compound & space group & functional & generalized Bloch theorem (GBT) stabilization energy of a spin spiral with respect to the lowest-energy collinear configuration [meV per magnetic atom] & spin-spiral wavelength λ (generalised Bloch theorem) [Å] \\
\hline
CuFeO(OH)$_{2}$F & P1 & LDA+U, by the generalised Bloch theorem & 3.3 & 11 \\
Al2VO4 & Pmmn & LDA+U, by the generalised Bloch theorem & 3.8 & 16 \\
Fe$_{3}$GaO$_{4}$F$_{4}$ & Pmc2$_{1}$ & LDA+U, by the generalised Bloch theorem & 10.0 & 11 \\